formula & space group & case & functional & remark & result \\
\hline
gas-phase reaction WBr3 → WBr2 + Br & - & - & a collision-limit estimate on CCSD(T)//PBE0-D3(BJ) with Lindemann falloff & not checked against measurements; a ground state's spin is unsure & log k upper limit (base 10, k in s⁻¹) at 300 °C and 100 Pa N2 -19.1 \\
gaseous BH2(vinyl) & - & name: vinylborane & ωB97M-V//ωB97X-D3(BJ) & not checked against measurements & vertical ionization potential 10.83 eV; adiabatic ionization energy 9.84 eV; electron affinity (vertical) 0.09 eV; adiabatic electron affinity (AEA) 0.31 eV; vertical detachment energy (VDE) of the anion 0.36 eV \\
tungsten (W) & Im-3m, No. 229 & Pd on W's site at the top of the slip by 1/2[1-11] on (110) & PBEsol on r2SCAN geometries & not checked against measurements; the reference site may not be converged & segregation energy at the site closest to the fault plane (negative = bound) -1.090 eV \\
the aqueous cleavage of the Ti-N bond of Ti(OOH)(OH)2-NHTi(OH)3 (a cluster model of titanium nitride in peroxide) by HCl & - & 3 further explicit waters, etchant at 1 mol/L, its parts already together, a path on which the metal first binds the new group & LC-ωPBE-D3(BJ)/SMD//B3LYP-D4 & this method missed its lab check; includes the metal's uptake of water; the metal may hold too few waters; forms with a further bridge, which can be much lower, were left out & ΔG(separated reactants → reactant complex) at 25 °C -13.8 kJ mol⁻¹; Gibbs free energy change at 25 °C from the separated reactants to transition state 1 (Ti-Cl bond-forming step) 15.4 kJ mol⁻¹; Gibbs free energy change from the separated reactants to the bond-intact intermediate bearing a new non-water ligand on the metal center at 25 °C -24.5 kJ mol⁻¹; Gibbs free energy of TS2 (Ti–N bond cleavage) relative to the separated reactants at 25 °C 16.0 kJ mol⁻¹; Gibbs free energy of the product complex relative to the separated reactants at 25 °C -66.2 kJ mol⁻¹ \\
a free-standing (110) film of 3 cation layers cut from cubic (Fm-3m) HfO2 & - & bare, held to its symmetry & one-shot HSE06 on r2SCAN+rVV10 orbitals and geometries & not checked against measurements; keeps its phase only while its symmetry is held; the k-mesh can miss a band edge & bulk-referenced electron affinity (average of the two surfaces) 0.86 eV \\
dissociative (e,2e) reaction of gas-phase WOBr2 leading to neutral WBr2 and the O⁺ ion & - & - & CCSD(T)//ωB97X-D3(BJ) & not checked against measurements; some of this molecule's thresholds have a large triples correction; a ground state's spin is unsure & 0 K thermochemical threshold energy 21.21 eV \\
amorphous In-Ga-Zn oxide (In:Ga:Zn = 4:2:3) & - & metal atom (of those within 4 Å) whose 1s level changes most at interstitial H (charge +1) & LAK on r2SCAN geometries & such values missed their lab check; a learned potential made the glass; some sites include a lasting rearrangement of the glass & ⁶⁷Zn nuclear quadrupole coupling constant C_Q (mean absolute value, 11 sites with Zn in that position) 23.6 MHz; minimum magnitude of the ⁶⁷Zn quadrupolar coupling constant C_Q over 11 sites where that atom is Zn 10.9 MHz; unsigned ⁶⁷Zn QCC (C_Q), max. over 11 Zn sites 41.8 MHz; 1σ variation over 11 Zn sites in the unsigned ⁶⁷Zn NMR quadrupolar coupling C_Q 9.9 MHz \\
an isolated pair of neutral Be and Hg atoms & - & lowest electronic state found, the interaction energy over the bare nuclei's repulsion & scalar-relativistic r2SCAN & not checked against measurements & screening function at r = 0.15 Å 0.301; screening function at r = 0.2 Å 0.222; screening function at r = 0.25 Å 0.172; screening function at r = 0.3 Å 0.136; screening function at r = 0.35 Å 0.108; screening function at r = 0.4 Å 0.0870 \\